Computed values

tetragonal IrPd (space group I4_1/amd, No. 141); r2SCAN meta-GGA; N(E) within ~0.2 eV of EF: 1.063 states/eV per atom; average vF: 4.119 10⁵ m/s; arithmetic mean of the Voigt and Reuss shear moduli: 123.0 GPa; E_VRH: 322.2 GPa; C11: 402.8 GPa; C12: 221.4 GPa
HfZrTa2N4 (space group R3m), on the lattice of HfZrV2N4; DFT (PBEsol); N(E) within ~0.2 eV of EF: 0.330 states/eV per atom
tetragonal CaMg2Ge2 (space group I4/mmm, No. 139); LDA+U+SOC; N(E) within ~0.2 eV of EF: 0.367 states/eV per atom
orthorhombic TaMoIrRh (space group Pmmm, No. 47), on the lattice of WMoIrRh; DFT (PBEsol); N(E) within ~0.2 eV of EF: 0.767 states/eV per atom; arithmetic mean of the Voigt and Reuss shear moduli: 150.0 GPa; E_VRH: 392.3 GPa; ν (Hill average): 0.307; polycrystalline P-wave velocity: 5.737 km s⁻¹; transverse acoustic velocity vT in polycrystalline form: 3.025 km s⁻¹
NbPt3 (space group I4/mmm), +2.4% biaxial strain in the (001) plane, other dimensions held; AM05 (remark: doubtful: the average over energy may be far from the value at the Fermi level itself, and can even change the other way); N(E) within ~0.2 eV of EF: 0.534 states/eV per atom
HfTiRh6 (space group P4/mmm), +2.4% biaxial strain in the (001) plane; rMS-RPBEl; N(E) within ~0.2 eV of EF: 0.890 states/eV per atom
rhombohedral TaV2MoO6 (space group R3, No. 146); MS2; N(E) within ~0.2 eV of EF: 0.312 states/eV per atom; spin polarization near EF: -48.21 %; largest local magnetic moment (spin contribution): 1.826 Bohr magnetons
Sb2RuTiO6 (space group C2/m); r2SCAN meta-GGA; N(E) within ~0.2 eV of EF: 0.165 states/eV per atom
tetragonal VMoPt8 (space group P4/m, No. 83); HSEsol; N(E) within ~0.2 eV of EF: 0.700 states/eV per atom
Ni5GaP (space group P4/mmm); HSEsol; N(E) within ~0.2 eV of EF: 0.099 states/eV per atom
Fe2NiSi (space group P4/mmm); r²SCAN+SOC; N(E) within ~0.2 eV of EF: 0.530 states/eV per atom; largest local magnetic moment (spin contribution): 2.583 Bohr magnetons; magnitude of the largest atomic orbital magnetic moment: 0.039 Bohr magnetons
hexagonal Sr3Mg3In2Ga (space group P-62m, No. 189); HSE06 hybrid DFT (remark: doubtful); N(E) within ~0.2 eV of EF: 0.520 states/eV per atom
Pt3Al (space group Pm-3m), -2% biaxial strain in the (111) plane; HSEsol; N(E) within ~0.2 eV of EF: 0.478 states/eV per atom; average vF: 5.415 10⁵ m/s
rhombohedral Sc4Ir3 (space group R-3m, No. 166), +1% uniaxial strain along [11-20], other dimensions held; vdW-DF2; N(E) within ~0.2 eV of EF: 0.564 states/eV per atom
tetragonal FeCoAl (space group I4mm, No. 107), on the lattice of FeCoGa; BEEF-vdW; N(E) within ~0.2 eV of EF: 0.659 states/eV per atom; average vF: 3.685 10⁵ m/s; spin polarization near EF: -38.63 %; largest local magnetic moment (spin contribution): 2.371 Bohr magnetons
tetragonal Ta8Re (space group I4/mmm, No. 139); r2SCAN meta-GGA; N(E) within ~0.2 eV of EF: 0.996 states/eV per atom; arithmetic mean of the Voigt and Reuss shear moduli: 83.08 GPa; E_VRH: 221.2 GPa; C11: 328.5 GPa; C12: 165.7 GPa; C13: 160.2 GPa